Formula & Space group & System & Theory & Remark & Result \\
\hline
HfO₄Zr & Pc & H–W defect pair (Hᵢ–W(Hf)), net spin 1 μB at charge -2 and 0 μB at charge -3, in a metastable form at charge -2 & HSE06 hybrid DFT & such energies were too low in their lab check & optical ionization energy (vertical) for electron detrapping from charge -3 1.75 eV \\
cubic O₃Y₂ & Ia3̄ & Zn atom occupying an Y lattice site (ZnY), on the Y site with 6 O neighbours at a mean 2.28 Å, net spin 0 μB at charge -1 and 1 μB at charge -2 & DD-r2SCAN & it has rearranged away from the named sites; one charge is never the lowest (negative U); such values missed their lab check & optical ionization energy (vertical) for electron detrapping from charge -2 2.34 eV \\
monoclinic O₂Zr & - & interstitial N atom (Nᵢ), net spin 1 μB at charge +4 and 0 μB at charge +3, in a metastable form at charge +4 & DD-r2SCAN & one charge is never the lowest (negative U); the host also self-traps holes; such values missed their lab check & vertical valence-band-to-defect transition energy, initial charge +4 1.76 eV \\
hexagonal La₂O₃ & P3̄m1 & Sc atom occupying a La lattice site (ScLa), net spin 1 μB at charge +1 and 0 μB at charge 0 & HISS & the host also self-traps holes; such values missed their lab check & vertical valence-band-to-defect transition energy, initial charge +1 2.31 eV \\
α-quartz SiO2 & P3221 & C on Si's site next to interstitial F, net spin 1 μB at charge -2 and 0 μB at charge -3 & HISS & it has rearranged away from the named sites; a lower electronic state was found; the pair isn't bound at some charges; an unsure charge correction; such values missed their lab check & optical ionization energy (vertical) for electron detrapping from charge -3 4.74 eV; Eem for hole capture at q = -3 (vertical, if radiative) 4.24 eV \\
cubic diamond (C) & - & Mg–Ge defect pair (MgC–GeC), net spin 0 μB at charge 0 and 1 μB at charge -1 & r2SCAN meta-GGA & it has rearranged away from the named sites; such energies were too low in their lab check & optical ionization energy (vertical) for electron detrapping from charge -1 1.83 eV; Eem for hole capture at q = -1 (vertical, if radiative) 2.53 eV \\
wurtzite ZnO & P63mc & Ru on Zn's site, net spin 5 μB at charge +1 and 4 μB at charge 0 & r2SCAN meta-GGA & one charge would lose its carrier to a band; such energies were too low in their lab check & optical ionization energy (vertical) for electron detrapping from charge 0 0.63 eV; Eem for hole capture at q = 0 (vertical, if radiative) 0.63 eV \\
cubic In₂O₃ & - & interstitial F atom (Fᵢ), net spin 1 μB at charge 0 and 0 μB at charge -1 & DD-r2SCAN & the host also self-traps holes; such values missed their lab check & vertical valence-band-to-defect transition energy, initial charge 0 3.31 eV \\